Simulation summary

| compound | symmetry | case | method | result |
|---|---|---|---|---|
| monoclinic InCu7O4 | C2/m | +2.25% biaxial strain in (001), no Poisson relaxation | MACE-MPA-0 (machine-learned potential) | E_strained − E_unstrained 5.848 meV/atom; mean in-plane stress σ∥ (positive = tensile) 2.707 GPa |
| InAlN2 | P3m1 | - | GGA-PBE | density ρ 5.316 g/cm3; average nearest-neighbor distance 1.977 Å; lattice parameter a 3.340 Å; lattice constant c 21.96 Å; avg. NN distance at the In site (4 neighbors) 2.135 Å |
| orthorhombic Al2AsSbO8 | P222 | - | PBE+D3(BJ) | density ρ 3.449 g/cm3; average nearest-neighbor distance 1.802 Å; lattice parameter a 5.074 Å; b lattice parameter 5.380 Å; lattice constant c 6.678 Å; avg. NN distance at the Sb site (4 neighbors) 1.926 Å |
| ScGaO3 | R32 | - | MACE-MPA-0 (machine-learned potential) | G_VRH 76.40 GPa; aggregate Young's modulus Y (VRH) 200.4 GPa; C11 304.9 GPa; C12 140.8 GPa; C13 112.1 GPa; C33 264.6 GPa |